First-principles data

An I atom (bonded to Si, and to 2 Co of the surface; one of 2 alike) of intact adsorbed SiH2I2 on bare Co(0001) surface (adsorption density 1.19 nm⁻²) was studied in r2SCAN+rVV10 (remark: at best metastable, as a reacted form is lower), where its iodine–silicon bond length equals 2.53 Å, its shortest I–Co bond length to the surface equals 2.68 Å, its maximum I–Co bond distance to the substrate equals 2.79 Å and its height above the topmost non-hydrogen atom of the adsorbate-free surface equals 2.5 Å.